| Compound | Symmetry | System | Functional | Remark | Result | experiment |
|---|---|---|---|---|---|---|
| ZrTa2Ga9 | C2/m | - | WC | - | average DOS within approximately ±0.4 eV of the Fermi level 0.218 states/eV per atom | - |
| Cu3Au-type Cu3Pt | - | - | LDA | - | average DOS within approximately ±0.2 eV of the Fermi level 0.420 states/eV per atom | - |
| fluorite-type titanium(II) hydride | - | (111) face, 15.3 Å film | PBE | - | average DOS within approximately ±0.2 eV of the Fermi level 0.691 states/eV per atom | - |
| MoSi2-type Ti2Zn | - | neutral vacancy on the titanium sublattice, 27-atom cell, Zn-rich | LDA | doubtful: it includes the strain energy of another functional's geometry | defect formation enthalpy ΔHf 2.60 eV | - |
| RuCoSi2 | P2_1 | (100) face, 13.7 Å film | PBEsol | - | total magnetic moment per atom 0.07 μB per atom | - |
| 2H-carborundum | P6_3mc | (10-10) face, 21.4 Å film, hydrogen-capped | PBE | - | centre-to-centre vertical distance between the film's highest and lowest atoms other than hydrogen 19.59 Å; smallest separation between two non-hydrogen atoms 1.881 Å | - |
| Sn2SiGeO8 | P1 | - | MACE-MPA-0 (machine-learned potential) | - | volume 18.6 A^3/atom | - |
| MnPtAs | F-43m | (110) face, 8.4 Å film | PBEsol | - | total magnetic moment per atom 1.33 μB per atom | - |
| ordered Cd0.5Zn0.5O | R3m | (11-20) face, 3.4 Å film | HSE06 | - | ionisation energy 6.36 eV | - |
| ordered In0.5Al0.5P | Pmc2_1 | (010) face, 13.8 Å film | r2SCAN | - | ionisation energy 5.54 eV | - |
| wurtzite zinc monoxide | P6_3mc | (10-10) face, 11.2 Å film | LDA | doubtful: it includes the strain energy of another functional's geometry | γ_surf 1.26 J/m² | - |
| SnSb2S2Te2 | R3m | sheet, 1 layer | rev-vdW-DF2 | - | average nearest-neighbor distance ⟨dNN⟩ 2.885 Å; vertical height h between the lowest and highest atoms 10.29 Å; cell parameter a 4.149 Å | - |
| 1T-hafnium(IV) sulfide | - | two-dimensional crystal, 4 layers | LDA | - | ionisation energy 6.35 eV | - |
| In2ScGaAl4N8 | Cm | - | PBE | - | mean interatomic distance between gallium and its 4 nearest neighbouring atoms 1.977 Å; mean interatomic distance between scandium and its 4 nearest neighbouring atoms 2.065 Å | - |
| ordered GaSe0.5S0.5 | P-6m2 | - | PBEsol+D3(BJ) | - | volume 21.9 A^3/atom | - |
| trilithium bismuthide | P6_3/mmc | (0001) face, 16.9 Å film | PBE | doubtful: it includes the strain energy of another functional's geometry | γ_surf 0.32 J/m² | - |
| diiron arsenide | P-62m | - | PBE | - | average DOS within approximately ±0.4 eV of the Fermi level 1.021 states/eV per atom; near-EF spin polarization -62.61 %; highest spin magnetic moment among all atomic sites 2.340 μB | Fe2As (Cu2Sb type, P4/nmm): ordered moment 2.05 μB (for Fe, site M(II)) |
| orthorhombic TiNiSi | Pnma | - | PBE | doubtful: the average over energy may be far from the value at the Fermi level itself, and can even change the other way | average DOS within approximately ±0.4 eV of the Fermi level 0.528 states/eV per atom | - |
| Na2LiRh3O6 | C2/m | neutral vacancy on the sodium sublattice, 36-atom cell | r2SCAN | - | cell spin magnetic moment 1 μB; highest spin magnetic moment among all atomic sites 0.084 μB | - |
| Cd2Zn4S3TeSe2 | Cm | - | PBE | doubtful | harmonic mean of the directional hole effective masses 0.518 mₑ | - |
| GaS | - | sheet | PBE | - | conduction band minimum below the vacuum level 3.93 eV | - |
| hexagonal rhodium monoboride | - | carbon-for-boron substitution, 1 in 16 | MACE-MPA-0 (machine-learned potential) | - | energy of substitution 2.26 eV | - |
| BiSbTe3 | C2/m | sheet, 1 layer | HSE06 | - | ionisation energy 5.36 eV | - |
| Cd4S2SeTe | Pm | neutral Se-on-Te antisite, 32-atom cell, from the pure elements | PET-OMat-S+D3(BJ) (machine-learned potential) | - | defect formation enthalpy ΔHf -0.54 eV | - |